First-principles data

At the r²SCAN on HSE06 geometries level, the S–vacancy pair (V_{Si}–S_{Si}) in diamond cubic silicon (Fd-3m, no. 227) (charge +1, spin 1/2, about Cs symmetry, nucleus: S with 3 Si at 2.31 to 2.32 Å, part of the defect, 4.03 Å from the atom with the most spin) (remark: rough, as it's sensitive to the k-mesh; the isotropic part lacks core polarization) shows an isotropic ³³S hyperfine coupling a of 2.86 MHz and an axial ³³S hyperfine coupling b (A∥ = a + 2b) of 0.31 MHz.